Simulation summary

NH4NaPO3F·H2O (Pc), electrons / HSE06 + SOC / Seebeck coefficient (1e+18 cm⁻³ doping, 900 K) -553 μV K⁻¹ / Seebeck coefficient (1e+19 cm⁻³ doping, 900 K) -356 μV K⁻¹ / Seebeck coefficient (1e+20 cm⁻³ doping, 900 K) -171 μV K⁻¹
K2Pb2Ge2O7 (P-3), holes / HSE06 + SOC / Seebeck coefficient (1e+18 cm⁻³ doping, 900 K) 776 μV K⁻¹ / Seebeck coefficient (1e+19 cm⁻³ doping, 900 K) 577 μV K⁻¹ / Seebeck coefficient (1e+20 cm⁻³ doping, 900 K) 379 μV K⁻¹ / Seebeck coefficient (1e+21 cm⁻³ doping, 900 K) 181 μV K⁻¹
K2C2O4·H2O (C2/c), electrons / r2SCAN + SOC (remark: The electrons are so heavy that they may hop rather than move in bands, which the calculation assumes) / Seebeck coefficient (1e+18 cm⁻³ doping, 900 K) -791 μV K⁻¹ / Seebeck coefficient (1e+19 cm⁻³ doping, 900 K) -592 μV K⁻¹ / Seebeck coefficient (1e+20 cm⁻³ doping, 900 K) -393 μV K⁻¹ / Seebeck coefficient (1e+21 cm⁻³ doping, 900 K) -190 μV K⁻¹
triclinic Nb3 S5 (P1, No. 1), holes / HSE06 + SOC / Seebeck coefficient (1e+18 cm⁻³ doping, 900 K) 70 μV K⁻¹ / Seebeck coefficient (1e+19 cm⁻³ doping, 900 K) 70 μV K⁻¹ / Seebeck coefficient (1e+20 cm⁻³ doping, 900 K) 74 μV K⁻¹ / Seebeck coefficient (1e+21 cm⁻³ doping, 900 K) 47 μV K⁻¹